DFT results

PBEsol on HSE06 geometries gives a germanium–germanium defect pair (Ge(Zr)–Ge(Zr)) in monoclinic ZrO2 (charge +1, spin 1/2, about Ci symmetry, nucleus: Zr with 7 O at 2.05 to 2.30 Å, 4.52 Å from the atom with the most spin, mean of 2 alike) (remark: the isotropic part lacks core polarization) an axial ⁹¹Zr hyperfine coupling b (A∥ = a + 2b) of -0.25 MHz.